CuCrO2 (Cmcm, orthorhombic), -1.5% strain applied along the [100] axis by PBEsol+DMFT → largest lasting moment of a d shell in the paramagnet 2.884 μB, largest instantaneous moment of a d shell 3.037 μB
stannite-type CuMn2InSe4 (I-42m, tetragonal), -1.5% biaxial strain parallel to (001) by r2SCAN meta-GGA → lowest optical phonon at the zone centre (negative if imaginary) 58.01 cm⁻¹
Sr2YS3 (P-3m1, trigonal), in the unit cell of Ca2YS3 by DFT (PBEsol) → density of states within about 0.2 eV of the Fermi level 0.207 states/eV per atom, Drude plasma energy (mean over directions) 3.637 eV, Drude plasma energy (in the basal plane) 4.230 eV, Drude plasma energy (along c) 1.975 eV, resistivity times mean free path, ρλ (mean over directions) 27.31 10⁻¹⁶ Ω m², resistivity times mean free path, ρλ (in the basal plane) 20.29 10⁻¹⁶ Ω m²
TiNb2Mo (Fm-3m, cubic) by DFT (PBEsol) → calculated band gap 0.00 eV
NbTa2Mo5 (I4/mmm, tetragonal) by HSE06 hybrid DFT → calculated band gap 0.00 eV
Ba2NCl (R-3m, rhombohedral) by DFT (PBEsol) → volume 26.7 Å³/atom
MgCd3Zn2Se6 (P3m1, trigonal), +2.4% biaxial strain in (11-20), no Poisson relaxation by PBEsol+D3 → calculated smallest direct gap 0.536 eV
In3Ga2Sb3Te3 (Pmm2, orthorhombic) by r2SCAN meta-GGA → volume 34.3 Å³/atom
LaSc4 (I4/mmm, tetragonal), +1.2% strain applied along the [001] axis by DFT (PBEsol) → lowest optical phonon at the zone centre (negative if imaginary) 58.66 cm⁻¹
Sn5SiAs6 (Cm) by rVV10 → formation energy -0.03 eV/atom
Ba3Sr3P3I2Cl (Cm) by DFT (PBEsol) → formation energy -1.58 eV/atom
K2ScSbTe3S (Pm, monoclinic), +2.4% [001] uniaxial strain, lateral dimensions fixed by HSE06 hybrid DFT → calculated smallest direct gap 1.996 eV
2-MnP4 (P-1), -1% biaxial strain in the (010) plane by MACE-MPA-0+D3(BJ) (machine-learned potential) (remark: without LO-TO splitting) → highest zone-center phonon frequency 511 cm-1
Mg2Cd2SeTe3 (Fmm2, orthorhombic) by CAM-B3LYP → calculated smallest direct gap 4.691 eV
CaF2 (P4_2/mnm, tetragonal) by DFT-LDA → formation energy -4.09 eV/atom; vs experiment: CaF2 (Fm-3m): formation enthalpy -1228 kJ/mol, or -4.2425 eV/atom (298 K)
ordered Si0.5Ge0.5 (P-4m2, tetragonal), +3% strain applied along the [100] axis by r2SCAN meta-GGA → volume 21.7 Å³/atom